Simulation summary

At the ωB97M-V/SMD//B3LYP-D4 level, the aqueous cleavage of the In-N bond of InF2(H2O)-NHIn(OH)2(H2O) (a cluster model of InN) by H2O2 (keeping its O-O bond) (3 further explicit waters, etchant at 1 mol/L, a path on which the metal first binds the new group) (remark: this method missed its lab check; includes the metal's uptake of water; the metal may hold too few waters; forms with a further bridge, which can be much lower, were left out) shows an electronic energy of the reactant complex relative to the separated reactants of -130.9 kJ/mol, an electronic energy of the first transition state relative to the separated reactants (In-O forms) of -104.5 kJ/mol, an electronic energy of the intermediate relative to the separated reactants (with the bond whole and a new group other than water on the metal) of -120.4 kJ/mol, an electronic energy of the second transition state relative to the separated reactants (In-N breaks and 2 H transfers) of -52.8 kJ/mol and an electronic energy of the product complex relative to the separated reactants of -133.5 kJ/mol.